DFT results

| Formula | Theory | Remark | Ehrlich–Schwöbel barrier via atomic exchange (saddle-point energy at the step minus that on the terrace) [eV] |
|---|---|---|---|
| single Ru adatom at an A step (with a square microfacet), with Al in every third site of its edge, of Ru(0001) | RPBE | the same calculation in r2SCAN+rVV10 missed its lab check on barriers; the added element's arrangement is assumed | -0.049 |